With r²SCAN+rVV10, we obtain for one HCl molecule in amorphous SiO2 of low density (at one cell's lowest site, centred 3.22 Å from the nearest atom of the undisturbed glass, closest contact H to O 1.97 Å, at rest) (remark: the glass is a bond-switching model) a q_Bader(molecule) of 0.00 e, a bond length of the molecule of 1.291 Å, a maximum atomic displacement of the glass of 0.04 Å and a strain energy E_strain of the host glass of 0.02 eV.